Calculated properties

| formula | symmetry | theory | energy of formation [eV/atom] |
|---|---|---|---|
| CuAsTe | P21/m | rev-vdW-DF2 | 0.01 |
| RhPdBe$_2$ | Fm$\bar{3}$m, #225 | r2SCAN | -0.65 |
| NaBCNH$_3$ | P$\bar{3}$m1, #164 | HSE06 | -0.25 |
| LiAlSiS$_4$ | I$\bar{4}$, #82 | r2SCANh | -1.19 |
| CaPtBi | F$\bar{4}$3m, #216 | r2SCAN+rVV10 | -0.81 |
| CsTlTe | R3m | r2SCAN+rVV10 | -0.78 |
| ordered Na$_{0.2}$Li$_{0.8}$ | I4/m, #87 | PBE | 0.03 |
| Hg$_2$SO$_3$F$_2$ | Pm, #6 | r2SCAN+D4 | -1.33 |
| NaGaSi$_2$N$_4$ | I$\bar{4}$, #82 | r2SCAN+rVV10 | -0.97 |
| SbTe$_3$ | R$\bar{3}$m, #166 | optB86b-vdW | -0.05 |
| spinel ZnAl$_2$S$_4$ | - | r2SCAN+rVV10 | -1.22 |
| ScAuGe | P$\bar{6}$m2, #187 | BEEF-vdW | -0.62 |
| Th$_2$MgSi$_2$ | P4/mbm, #127 | PBEsol | -0.61 |
| ZnGeP2O7 | P3 | r2SCAN | -2.00 |
| Sc$_2$SbCl$_2$ | P$\bar{3}$m1, #164 | r2SCAN+rVV10 | -1.76 |
| Bi$_4$CdSe$_7$ | P$\bar{3}$m1, #164 | vdW-DF3-opt2 | -0.41 |